{"compound": "Ti5Co6In", "space_group": "P-3m1", "method": "r2SCAN", "magnetization M [μB per atom]": 0.4}
{"compound": "UNiAs2", "space_group": "P4/nmm", "system": "(112)-oriented surface", "method": "r2SCAN", "surface energy σ [J/m^2]": 1.2}
{"compound": "ordered Ge0.75Si0.25", "space_group": "P-4m2", "method": "r2SCAN", "rigidity modulus [GPa]": 60, "E-modulus [GPa]": 142}
{"compound": "WCo2B4", "space_group": "Immm", "method": "isotropic Eliashberg theory in r²SCAN", "T_c obtained from the isotropic Eliashberg equations with the r²SCAN functional [K]": 0.0}
{"compound": "LaAuO2", "space_group": "P63/mmc", "method": "HSE06", "calculated direct gap E_g^dir [eV]": 3.87, "calculated E_g (with SOC) [eV]": 3.49, "density ρ [g cm⁻³]": 7.90, "ΔE vs. competing phases [meV atom⁻¹]": 25}
{"compound": "elpasolite Rb2NaAlF6", "method": "DD-RSH-CAM with spin-orbit coupling", "calculated band gap [eV]": 13.9}
{"compound": "ZnMnFe4O8", "space_group": "F-43m", "system": "gap: HSE06, wavelength: 589, thickness: 500", "method": "r²SCAN+U with independent particles and HSE06's gap, where absorption reaches 1 per μm", "remark": "0.43 eV above the gap", "absorption onset (α = 1 μm⁻¹) [eV]": 2.38}
{"compound": "InSbTe3", "space_group": "R3m", "method": "phonons at Γ and the response to a field (r²SCAN+rVV10)", "static dielectric constant used in AMSET": 71.5, "effective polar-optical-phonon (POP) energy [meV]": 16}